Computed values

| Compound | Symmetry | Theory | G [GPa] | Tensile modulus [GPa] | Poisson coefficient | Density ρ [g/cm³] | Inverse volume compressibility [GPa] | Universal anisotropy index A^U |
|---|---|---|---|---|---|---|---|---|
| Au4SnSb3 | Imm2 | r2SCAN | 18.4 | 51.7 | 0.41 | 11.2 | 90.6 | 0.97 |